Simulation summary

a (11-20)-oriented ordered Mg0.5Cd0.5Se surface (space group P3m1, no. 156) (4.3 Å slab) was studied in DFT-LDA (remark: doubtful: it includes the strain energy of another functional's geometry), where its surface energy equals 0.40 J/m2.